formula  symmetry  system  functional  result
NbWCN  Pmm2  -1.5% biaxial strain in the (010) plane  r²SCAN  lowest optical phonon frequency at Γ (imaginary shown as negative) 209.4 cm⁻¹
KLaZr<sub>2</sub>O<sub>6</sub>  I-42m  biaxially strained by +1.2% in the (001) plane  HSE06@PBE  calculated VBM–CBM gap 5.5 eV
Ta3SnS6  P63/mcm  -2% biaxial strain in the (11-20) plane  SevenNet-0 (machine-learned potential)  strain energy per atom 5.421 meV per atom; average in-plane normal stress (+ tensile, − compressive) -2.042 GPa
Li<sub>4</sub>MoFe<sub>3</sub>P<sub>4</sub>  Amm2  biaxially strained by -2% in the (100) plane  GGA-PBE  mean density of states in a window of roughly ±0.4 eV centred on E<sub>F</sub> 0.496 states/eV per atom; spin polarization P close to the Fermi level -30.76 %; max. atomic spin moment m<sub>s</sub> 1.374 Bohr magnetons; strain energy per atom 5.245 meV per atom; average in-plane normal stress (+ tensile, − compressive) -2.987 GPa